Calculated properties

Crystal & Symmetry & Case & Functional & Result \\
\hline
trigonal ordered Ba0.5Sr0.5At2 & P-3m1, trigonal & superlattice period 2 + 2 & r2SCAN+D3(BJ) & V/N 52 Å3/atom \\
orthorhombic indium niobium vanadium oxide (In2NbVO8) & Amm2, orthorhombic & superlattice period 1 + 1 & r2SCAN meta-GGA & mean bond length at the Nb site for 4-fold coordination 1.848 Å \\
rhombohedral ordered Pt3Al0.5Ga0.5 & R-3m, rhombohedral & superlattice period 2 + 2 & optPBE-vdW & average DOS within approximately ±0.4 eV of the Fermi level 0.607 states/eV per atom \\
tetragonal intermetallic WMoRuRh & P4/mmm, tetragonal & superlattice period 4 + 4 & DFT (PBEsol) & average DOS within approximately ±0.4 eV of the Fermi level 0.789 states/eV per atom \\